Computed values

V_{Fe}^{0} (site 4 of 4) in monoclinic Fe4Co5Ni7 (P2/m) (32-atom cell) was studied in r2SCAN, where its average outward breathing displacement of the defect's nearest neighbours equals -0.044 angstrom and its largest atomic shift in the host crystal equals 0.077 angstrom. ScTi2Co3 (P4/mmm) was studied in r2SCAN, where its D(E) averaged from about 0.4 eV below to about 0.4 eV above E_F equals 0.442 states/eV per atom, its spin polarisation in the vicinity of the Fermi level equals 64.94 % and its largest single-site spin moment (m_max) equals 1.333 Bohr magnetons. Within HSEsol, the (100) surface of MgHg2Te3 (Imm2) (9.2 Å film) is found to have a theoretical band gap of 1.78 eV. B_{Ge} in monoclinic strontium orthogermanate (Sr2GeO4) (P2_1/c) (1 in 4) was studied in HSE06, where its lattice parameter a equals 5.756 angstrom, its unit-cell edge length b equals 7.195 angstrom, its cell length c equals 11.06 angstrom, its avg. dopant–NN distance (4 neighbors) equals 1.489 angstrom and its lattice volume change on a per-atom basis equals -3.196 %.